DFT results

Experiment gives unstrained Cu2ZnSiS4 (orthorhombic wurtz-stannite, Pmn21) an optical gap of 3.25 eV (optical band edge). TM gives Cu2ZnSiS4 (Pmn21) (+1.5% biaxial strain in the (001) plane) a calculated band gap of 1.4 eV.

r²SCAN gives tetragonal Ga2 Ge1 Te1 (No. 122) (+2% isotropic strain within the (001) plane) a strain normal to the (001) plane of -1.715 %.

HSE predicts that Bi4As2SeS3 (Cm) (remark: doubtful: it includes the strain energy of another functional's geometry) has an energy of mixing from Bi2AsS2 and Bi2AsSe2 in the C2/m structure of 3.513 meV/atom.

HSE06+D3 gives Ag2TeI6 (P-31m) a calculated smallest direct gap of 2.147 eV.

PET-OMAD-S (machine-learned potential) gives K2NbAsO6 (Fm-3m) a shear modulus (Hill average) of 129.0 GPa, a Young's modulus (Hill average) of 310.9 GPa, an elastic constant C11 of 376.0 GPa, an elastic constant C12 of 75.49 GPa, an elastic constant C44 of 116.5 GPa and a Poisson's ratio (Hill average) of 0.205.

GGA-PBEsol gives tetragonal Cd1 O3 Sr2 (No. 139) (P = 16 GPa) a change in volume of -11.31 %.

MACE-MPA-0 (machine-learned potential) gives trigonal C1 Ge1 Si1 Sn1 (No. 156) (P = 5 GPa) a volume of 18 Å³/atom.

HSE gives Hf3ZrIr4As4 (P-43m) a calculated band gap of 0.5 eV.

DFT-LDA predicts that hexagonal boron nitride ([1-100] axis strained uniaxially by +2.4%) has an energy relative to the unstrained cell of 13.29 meV/atom and a uniaxial stress, positive in tension of 20.81 GPa.

rMS-RPBEl predicts that cubic Ir2 Li1 (No. 227) has a formation energy of 0.2 eV/atom.

HSE gives tetragonal Cu3 Ti1 (No. 139) (cell parameters taken from TiAl3) a density of states within about 0.2 eV of the Fermi level of 0.359 states/eV per atom, a spin polarisation near the Fermi level of 21.94 % and a largest spin moment on one atom of 0.881 μB.

r²SCAN predicts that MgZnHfTiN4 (P2/m) has a volume of 10 Å³/atom.